| formula | space group | system | method | result |
|---|---|---|---|---|
| HfSn2O6 | P-31m | +2.4% uniaxial strain along [0001], other dimensions held | GGA-PBEsol | energy relative to the unstrained cell 4.951 meV/atom; uniaxial stress, positive in tension 5.409 GPa |
| Cs2Sr2PBi | P4mm | -1.5% biaxial strain in the (100) plane | mBEEF | energy relative to the unstrained cell 2.825 meV/atom; mean in-plane stress, positive in tension -0.595 GPa |